We ran rVV10 on Sn4S7Se (space group Cm) and found that its average volume per atom is 24.2 Å3/atom.
When CaCuLaPd (space group Amm2, #38) is calculated with r²SCAN, the enthalpy of formation is -0.47 eV per atom.
We ran GGA-PBEsol on Ag$_{5}$InSr (space group I$\bar{4}$m2, #119) and found that its DOS within ~0.2 eV of E$_{F}$ is 0.365 states/eV per atom, its Hill-averaged shear modulus G$_{H}$ is 23.54 GPa, its E$_{VRH}$ is 64.16 GPa, its second-order elastic constant C$_{11}$ is 110.1 GPa, its second-order elastic constant C$_{12}$ is 67.03 GPa and its second-order elastic constant C$_{13}$ is 51.20 GPa.
When Al4BAs3P2 (space group R3m) is calculated with GGA-PBEsol, the CBM effective mass is 0.13 m0.
We ran GGA-PBEsol on CuInPd$_{2}$ (space group I4/mmm, #139) and found that its average volume per atom is 14.9 Å3/atom.
When K2Au2I3Cl (space group Cm) is calculated with GGA-PBEsol, the average nearest-neighbor distance for chlorine atoms is 2.282 Å and the average nearest-neighbor distance for iodine atoms is 2.528 Å.
We ran r²SCAN on BiLaNi (space group P6$_{3}$/mmc, #194) (remark: without LO-TO splitting) and found that its highest-frequency Γ mode without LO–TO splitting is 185 cm-1.
When ordered TiPdGe$_{0.5}$Si$_{0.5}$ (space group R3m, #160) is calculated with r²SCAN, the lowest ω$_{opt}$(Γ) (< 0 if imaginary) is 65.44 cm-1.
We ran HSE on ordered Sn$_{0.2}$Ge$_{0.4}$Si$_{0.4}$ (space group R3m, #160) and found that its computed band gap E$_{g}$ is 0.51 eV.
We ran r²SCAN on beta-BaO$_{8}$P$_{2}$Zr and found that its enthalpy of formation is -3.07 eV per atom.
When In$_{2}$Se (diindium selenide) (space group P$\bar{3}$m1, #164) ((11$\bar{2}$0) biaxial strain, ε = -1%) is calculated with optB86b-vdW, the DOS within ~0.2 eV of E$_{F}$ is 0.300 states/eV per atom, the Fermi velocity averaged over the Fermi surface is 8.253 10⁵ m/s, the E$_{strain}$ is 1.169 meV per atom and the average in-plane normal stress (+ tensile, − compressive) is -0.643 GPa.
We ran PET-MAD-S 1.6 (machine-learned potential) on MgPt$_{3}$ (space group Pm$\bar{3}$m, #221) (remark: without LO-TO splitting) and found that its highest-frequency Γ mode without LO–TO splitting is 279 cm-1.
We ran PET-MAD-S 1.6+D3(BJ) (machine-learned potential) on HfSSe (space group P3m1, #156) ((0001) biaxial strain, ε = -4.5%) and found that its E$_{strain}$ is 46.98 meV per atom and its average in-plane normal stress (+ tensile, − compressive) is -7.462 GPa.
We ran r²SCAN on Ag$_{2}$SrTe$_{2}$ (space group P$\bar{3}$m1, #164) and found that its average volume per atom is 29.5 Å3/atom.
We ran GGA-PBEsol on VB (vanadium monoboride) (space group Pnma, #62) (remark: without LO-TO splitting) and found that its highest-frequency Γ mode without LO–TO splitting is 801 cm-1.
When ordered Ta$_{0.5}$Nb$_{0.5}$Pd (space group P4/mmm, #123) is calculated with PET-OMat-S (machine-learned potential), the lowest ω$_{opt}$(Γ) (< 0 if imaginary) is 84.55 cm-1.
We ran GGA-PBEsol on HfSbTi (space group I4/mmm, #139) (keeping the TiTaSb lattice) and found that its lowest ω$_{opt}$(Γ) (< 0 if imaginary) is 86.03 cm-1.
When CrGaO$_{8}$V$_{2}$ (space group C2/m, #12) is calculated with WC (remark: doubtful), the direction-averaged hole mass m$_{h}$ (harmonic mean) is 3.889 m0.
We ran HSE on BiInO$_{3}$ (bismuth indate) (space group Cm, #8) and found that its density is 7.521 g/cc, its average nearest-neighbour interatomic distance is 2.084 Å, its lattice parameter a is 5.708 Å, its lattice parameter b is 5.605 Å, its unit cell dimension c is 5.157 Å and its lattice parameter β (conventional cell) is 95.60 °.
We ran HSE on BaF4Sn (space group P4/mmm) (remark: doubtful: it includes the strain energy of another functional's geometry) and found that its enthalpy of formation is -3.11 eV per atom.
When Au$_{5}$Ta (space group C2/m, #12) (under an applied pressure of 6 GPa) is calculated with r²SCAN (remark: without LO-TO splitting), the highest-frequency Γ mode without LO–TO splitting is 169 cm-1.
When AuNbTi (space group P4/nmm, #129) ([100] axis strained uniaxially by +0.8%) is calculated with r²SCAN, the DOS within ~0.2 eV of E$_{F}$ is 0.862 states/eV per atom, the E$_{strain}$ is 0.337 meV per atom and the axial stress under uniaxial loading (tensile positive) is 0.968 GPa.
We ran mBEEF on Cs$_{2}$O$_{6}$TeTi (space group Fm$\bar{3}$m, #225) and found that its median photon energy hν for optical transitions is 4.520 eV.
We ran EAM (force field) on ZrNi6Al (space group P4/mmm) (at 16 GPa) and found that its lowest ω$_{opt}$(Γ) (< 0 if imaginary) is 144.9 cm-1.